Simulation summary

According to GLLB-SC, TiSiC2 (space group No. 186) has a calculated band-gap energy of 2.05 eV.